compound	case	functional	remark	result
H3PO4-aided Si-O hydrolysis step in aqueous etching of Zr silicate (cluster model Si(OH)3-OZr(OH)3)	3 additional explicit H₂O, etchant at 1 mol L⁻¹, associative reaction path	r2SCAN-D4/SMD//B3LYP-D4	this method missed its lab check; includes the metal's uptake of water; the metal may hold too few waters; forms with a further bridge, which can be much lower, were left out	ΔG(TS3, Si–O cleavage) vs. separated reactants at 25 °C 9.4 kJ/mol
the aqueous cleavage of the Si-Si bond of Si(SiH3)F2-SiH3 (a cluster model of silicon) by HF2⁻	6 further explicit waters, etchant at 1 mol/L, associative path	PBE0-D3(BJ)/SMD//B3LYP-D4	this method missed its lab check; no saddle was found, so a constrained structure stands in for it	free energy of the third TS referenced to infinitely separated reactants (Si–Si breaks) at 25 °C 55.1 kJ/mol
aqueous-phase B–N bond cleavage of B(NH2)2–NHB(NH2)2 by HF assisted by H3O⁺ (cluster model of boron nitride)	with 3 extra water molecules treated explicitly, 1 mol L⁻¹ preassembled etchant, via an associative pathway	ωB97M-V/SMD//B3LYP-D4	this method missed its lab check; in ωB97M-V/SMD it lies below a neighboring minimum, so is no barrier from that side	ΔG(separated reactants → H-transfer TS3) at 25 °C -57.2 kJ/mol; G(TS4) − G(separated reactants) for H transfer at 25 °C -60.1 kJ/mol
B-O bond of B(OH)F-OSi(OH)3 (model cluster of borosilicate glass) cleaved in water by HF with added HCl	with 3 extra water molecules treated explicitly, 1 mol L⁻¹ preassembled etchant, via an associative pathway	ωB97M-V/SMD//B3LYP-D4	this method missed its lab check; no saddle was found, so a constrained structure stands in for it	ΔG‡ for B-O cleavage with H transfer via TS3 measured from the separated reactants at 25 °C 17.4 kJ/mol
aqueous F⁻ etching of the Si-N bond in the SiF2-NH segment of the cyclic silicon nitride model cluster SiF2NH(SiH2NH)	3 additional explicit H₂O, etchant at 1 mol L⁻¹, associative reaction path	LC-ωPBE-D3(BJ)/SMD//B3LYP-D4	this method missed its lab check; no saddle was found, so a constrained structure stands in for it	ΔG(TS3, Si–N cleavage) vs. separated reactants at 25 °C 8.9 kJ/mol
aqueous reaction ZrF3-OSi(OH)3 + F⁻ (Zr–O cleavage, Zr silicate cluster model)	with 3 extra explicit water molecules and 1 M etchant, route where the new group first attaches to the metal	LC-ωPBE-D3(BJ)/SMD//B3LYP-D4	this method missed its lab check; no saddle was found, so a constrained structure stands in for it; includes the metal's uptake of water; the metal may hold too few waters; forms with a further bridge, which can be much lower, were left out	ΔG(TS3, Zr–O cleavage) vs. separated reactants at 25 °C -45.9 kJ/mol
cleavage of the Si-N bond of SiF2-NH in ring SiF2NH(SiH2NH)3, a cluster model of silicon nitride, by HF plus H3O⁺ in water	with 3 extra water molecules treated explicitly, 1 mol L⁻¹ preassembled etchant, via an associative pathway	PBE0-D3(BJ)/SMD//B3LYP-D4	this method missed its lab check; no saddle was found, so a constrained structure stands in for it	ΔG(TS3, Si–N cleavage) vs. separated reactants at 25 °C 4.8 kJ/mol
Si-H bond cleavage of cluster SiH2(GeH3)-H (SiGe model) by OH⁻(aq) with N(CH3)4⁺(aq)	with 3 extra water molecules treated explicitly, 1 mol L⁻¹ preassembled etchant, via an associative pathway	PBE0-D3(BJ)/SMD//B3LYP-D4	this method missed its lab check; in ωB97M-V/SMD it lies below a neighboring minimum, so is no barrier from that side	ΔG(separated reactants → H-transfer TS3) at 25 °C 40.9 kJ/mol